formula, space group, observed, method, formation enthalpy [eV atom⁻¹]
Hg2O3Te, Pma2, -, r2SCAN+rVV10, -0.69
CuS2, R-3m, -, r2SCAN, -0.15
Li2Pd3Ag, P-3m1, -, r2SCAN, -0.29
Rh2Tc, P63/mmc, -, r2SCAN, -0.12
TaC, P63/mmc, "TaC (Fm-3m): formation enthalpy -144.1 kJ/mol, or -0.7467 eV/atom (298 K)", r2SCAN, -0.64
RbBSe2, C2/c, -, r2SCAN+rVV10, -0.74
Nb7MoC8, Fm-3m, -, r2SCAN, -0.54
CeRh6Si4, P-6m2, -, PBEsol, -1.03
Cd2CuGaTe4, I-42m, -, r2SCAN+rVV10, -0.39
Rb4RaSrAg2, R3m, -, r2SCAN+rVV10, -0.07
B2NbZr, Amm2, -, r2SCAN, -0.78
TcZr2, I4/mmm, -, r2SCAN, -0.29
LiAlSiS4, I-4, -, PBEsol, -0.98
Bi4La2Rh, P-4m2, -, r2SCAN+rVV10, -0.77
NbMoS3, P21/m, -, r2SCAN, -1.01
As2BaMn2, I4/mmm, -, r2SCAN+rVV10, -1.00